Computed values

MACE-MPA-0 (machine-learned potential) predicts that PbMg4Se5 (space group Imm2, No. 44) has a shear modulus (Hill average) of 9.76 GPa, a Young's modulus (Hill average) of 27.08 GPa, a Poisson's ratio (Hill average) of 0.387, a longitudinal speed of sound in a polycrystal of 3.663 km/s, a transverse speed of sound in a polycrystal of 1.572 km/s and an elastic Debye temperature of 171.3 K.

PET-OMat-S (machine-learned potential) predicts that AlWCo6 (space group P-6m2, No. 187) has a shear modulus (Hill average) of 88.68 GPa, a Young's modulus (Hill average) of 230.7 GPa, an elastic constant C11 of 319.3 GPa, an elastic constant C12 of 151.6 GPa, an elastic constant C13 of 106.7 GPa and an elastic constant C33 of 369.2 GPa.